formula	symmetry	system	functional	remark	result
NaCrS₂O₈	C2/m	-	r2SCAN	-	magnetic moment per atom 0.25 μB/atom
MoGeC₂	P3m1	-	PBEsol	-	mean atomic volume 12.3 Å³/atom
TiS2	-	sheet	HSE06	-	ionisation energy 5.91 eV
In₃GaN₄	P4̄3m	-	LDA	-	mean atomic volume 14.0 Å³/atom
MgPbBi₂	P4/mmm	-	optB86b-vdW	-	near-Fermi-level density of states (DOS, window half-width ≈ 0.2 eV) 0.497 states/eV per atom; average Fermi velocity 9.334 10⁵ m/s
SrLuAl4Ge4	P2/m	+0.8% biaxial strain in the (001) plane	PBE	-	distance from aluminum to the furthest atom in its first coordination sphere 2.630 angstrom; strain perpendicular to the (001) plane -0.574 %
CdSe	Fm-3m	-	PBE	doubtful	near-Fermi-level density of states (DOS, window half-width ≈ 0.2 eV) 0.181 states/eV per atom
Al2PAs	P-4m2	-	GW (G0W0 from PBE)	-	calculated E_gap 1.90 eV